monoclinic Bi₄GdO₈ in Cm was studied in DFT-r2SCAN (remark: the magnetic order is undecided), where its net magnetization equals 0.00 μB/atom.
cubic titanium monoxide in Fm3̄m was studied in DFT-r2SCAN, where its net magnetization equals 0.00 μB/atom.
Within r2SCANh, orthorhombic SnCu₂Tl₂S₄ in Ibam is found to have a net magnetization of 0.00 μB/atom.
orthorhombic Sn₃Te₄ in Cmmm was studied in DFT-r2SCAN, where its net magnetization equals 0.00 μB/atom.
Within DFT-HSE06, monoclinic MgNa₂GeO₄ in Pc is found to have a net magnetization of 0.00 μB/atom.
Within DFT-r2SCAN, cubic AlCoSc₄ in F4̄3m (remark: the magnetic order is undecided) is found to have a net magnetization of 0.05 μB/atom.
Within DFT-r2SCAN, cubic Ga₅CdO₈ in F4̄3m is found to have a net magnetization of 0.00 μB/atom.
Within DFT-HSE06, monoclinic Ho₂C₂Te in C2/m (remark: 4f moments left out) is found to have a net magnetization of 0.00 μB/atom.
Sr3LaSi8 in P-4m2 was studied in DFT-r2SCAN, where its net magnetization equals 0.00 μB/atom.
Within DFT-r2SCAN, zinc-blende beryllium selenide is found to have a net magnetization of 0.00 μB/atom.
Within r2SCAN+U, monoclinic MoP₂O₇ in C2 is found to have a net magnetization of 0.00 μB/atom.
rhombohedral barium orthovanadate in R3̄m was studied in r2SCAN+rVV10, where its net magnetization equals 0.00 μB/atom.
orthorhombic Co₆Fe₅Si in Immm was studied in DFT-r2SCAN, where its net magnetization equals 2.11 μB/atom.
rhombohedral Sn₂Rb₂O₃ in R3̄m was studied in DFT-r2SCAN, where its net magnetization equals 0.00 μB/atom.
Within DFT-r2SCAN, hexagonal pentacopper silicide in P6̄2m is found to have a net magnetization of 0.00 μB/atom.
Within r2SCAN+U, Ca2VO3 in C2/m is found to have a net magnetization of 0.00 μB/atom.
Within DFT-r2SCAN, zinc-blende gallium(III) phosphide in F4̄3m is found to have a net magnetization of 0.00 μB/atom.
Within DFT-r2SCAN, orthorhombic NbPS in Immm is found to have a net magnetization of 0.00 μB/atom.
CuNaK₂F₆ elpasolite was studied in r2SCAN+U, where its net magnetization equals 0.00 μB/atom.
Pr2Pt2In in P4/mbm was studied in DFT-PBEsol (remark: 4f moments left out), where its net magnetization equals 0.00 μB/atom.
Within r2SCAN+rVV10, BaSrZr2O6 in I4mm is found to have a net magnetization of 0.00 μB/atom.
Within DFT-r2SCAN, Mn5Co3 in Cmmm is found to have a net magnetization of 1.75 μB/atom.
Within DFT-HSE06, trigonal Nb₂Ca₄O₉ in P3̄c1 is found to have a net magnetization of 0.00 μB/atom.
Within r2SCAN+rVV10, tetragonal BiCa₂ in I4/mmm is found to have a net magnetization of 0.00 μB/atom.
Within r2SCAN+rVV10, tetragonal ZnHg₃Se₄ in I4̄2m is found to have a net magnetization of 0.00 μB/atom.
Within r2SCAN+rVV10, tetragonal FeHoB in P4/nmm (remark: 4f moments left out; the magnetic order is undecided) is found to have a net magnetization of 0.55 μB/atom.
Within HSE06+D3, rhombohedral aluminum monoselenide in R3m is found to have a net magnetization of 0.00 μB/atom.
cubic AlNiTm₄ in F4̄3m was studied in DFT-r2SCAN (remark: 4f moments left out), where its net magnetization equals 0.00 μB/atom.
orthorhombic La₅Sb₄Te in Immm was studied in r2SCAN+rVV10, where its net magnetization equals 0.00 μB/atom.
perovskite yttrium chromite was studied in DFT-r2SCAN, where its net magnetization equals 0.00 μB/atom.
Within r2SCAN+rVV10, tetragonal MgCu₂SiS₄ in I4̄2m is found to have a net magnetization of 0.00 μB/atom.
Within DFT-r2SCAN, orthorhombic NiNdSi₃ in Cmmm (remark: 4f moments left out) is found to have a net magnetization of 0.00 μB/atom.